Co3Pd2 [P6_3/mmc], In(Pd), 25% In
functional: HSE
remark: doubtful: the cell isn't fully relaxed
electronic DOS in a window of about ±0.4 eV centered on the Fermi energy: 0.403 states/eV per atom
near-EF spin polarization: -40.86 %
total magnetic moment per cell: 12.53 μ_B
largest on-site spin moment: 2.314 μ_B

ordered LaCuGe0.5Sn0.5 [P-6m2], neutral Ge(Sn), 24-atom cell
functional: DFT-LDA
electronic DOS in a window of about ±0.4 eV centered on the Fermi energy: 0.528 states/eV per atom

Ba2RuZnN [P4/mmm]
functional: r²SCAN
electronic DOS in a window of about ±0.4 eV centered on the Fermi energy: 0.517 states/eV per atom

Zr6RuIn [R-3], neutral In(i), 32-atom cell
functional: r2SCAN+D3(BJ)
electronic DOS in a window of about ±0.4 eV centered on the Fermi energy: 0.929 states/eV per atom

TaNi4P2 [P42/mnm], neutral P vacancy, 28-atom cell
functional: SOGGA
electronic DOS in a window of about ±0.4 eV centered on the Fermi energy: 0.764 states/eV per atom

SrCa2Zn2 [I4/mmm]
functional: r²SCAN
electronic DOS in a window of about ±0.4 eV centered on the Fermi energy: 0.881 states/eV per atom

Pd2Co2Ni2SiGe2 [Pm]
functional: GGA-PBEsol
electronic DOS in a window of about ±0.4 eV centered on the Fermi energy: 0.812 states/eV per atom
near-EF spin polarization: -20.07 %
largest on-site spin moment: 0.571 μ_B
formation energy referenced to the Amm2 phases of Pd2Co2Ni2Ge3 and Pd2Co2Ni2Si3: 4.858 meV atom⁻¹

Ta3Nb3W4Mo2 [I4/mmm]
functional: r²SCAN
electronic DOS in a window of about ±0.4 eV centered on the Fermi energy: 0.732 states/eV per atom
formation energy referenced to the P4/mmm phases of Ta3W2Mo and Nb3W2Mo: 0.019 meV atom⁻¹

Sc3ZrO6 [P2_1/m], As(O) (site 2 of 6), 1 in 24
functional: HSE03
electronic DOS in a window of about ±0.4 eV centered on the Fermi energy: 0.080 states/eV per atom

TiPdZn2 [F-43m], neutral V(Ti), 32-atom cell
functional: HSE03
electronic DOS in a window of about ±0.4 eV centered on the Fermi energy: 0.465 states/eV per atom

Ba2OsRhO6 [R-3]
functional: GGA-PBEsol
electronic DOS in a window of about ±0.4 eV centered on the Fermi energy: 0.451 states/eV per atom
near-EF spin polarization: 27.86 %
largest on-site spin moment: 1.499 μ_B

Sc5Te2 [Cmcm], neutral Te vacancy (site 1 of 2), 28-atom cell
functional: r²SCAN
electronic DOS in a window of about ±0.4 eV centered on the Fermi energy: 0.979 states/eV per atom

Ti4AgAu3Zn8 [I4/mmm]
functional: SOGGA
electronic DOS in a window of about ±0.4 eV centered on the Fermi energy: 0.867 states/eV per atom

ordered NbMo0.5W0.5Se4 [Pm]
functional: MS2
electronic DOS in a window of about ±0.4 eV centered on the Fermi energy: 0.402 states/eV per atom

CaScGa [P4/nmm]
functional: HSE
remark: doubtful: the average over energy may be far from the value at the Fermi level itself, and can even change the other way
electronic DOS in a window of about ±0.4 eV centered on the Fermi energy: 0.414 states/eV per atom

Ba3Sr3Ca [P63/m], Na substituting for Ca, 16.7% Na
functional: HISS
electronic DOS in a window of about ±0.4 eV centered on the Fermi energy: 1.207 states/eV per atom

Se [Pm-3m], P(Se), 1 in 32
functional: PBEsol+D3(BJ)
electronic DOS in a window of about ±0.4 eV centered on the Fermi energy: 0.542 states/eV per atom

4H-Ag [P63/mmc], Cr substituting for Ag (site 2 of 2), 1 in 36
functional: r²SCAN
electronic DOS in a window of about ±0.4 eV centered on the Fermi energy: 0.278 states/eV per atom
near-EF spin polarization: 3.13 %
total magnetic moment per cell: 4.704 μ_B
largest on-site spin moment: 4.160 μ_B

Sc4IrNi2Cu [R-3m]
functional: DFT-LDA
electronic DOS in a window of about ±0.4 eV centered on the Fermi energy: 0.632 states/eV per atom

Ca5As3 [P6_3/mcm], Sr(Ca) (14-fold site), 1 in 20
functional: r²SCAN
electronic DOS in a window of about ±0.4 eV centered on the Fermi energy: 0.231 states/eV per atom

NbSe2 [P6_3/mmc], Re(Nb) (site 1 of 2), 1 in 12
functional: HSE06+D3(BJ)
remark: doubtful: a reported test of magnetic order or of stability may not show what is said of it
electronic DOS in a window of about ±0.4 eV centered on the Fermi energy: 0.446 states/eV per atom

Pt5InBi [P4/mmm], Cd substituting for Bi, 1 in 4
functional: r²SCAN
electronic DOS in a window of about ±0.4 eV centered on the Fermi energy: 0.447 states/eV per atom

LaAuZnAs2 [P3m1], Cd(Zn), 1 in 9
functional: GGA-PBEsol
electronic DOS in a window of about ±0.4 eV centered on the Fermi energy: 0.111 states/eV per atom

YNiGa [Pnma]
functional: GGA-PBEsol
electronic DOS in a window of about ±0.4 eV centered on the Fermi energy: 0.668 states/eV per atom